Calculations on Ge3Pb5Si2 (space group #8) with PET-MAD-S 1.6 (machine-learned potential) yield a bulk modulus K of 46 GPa.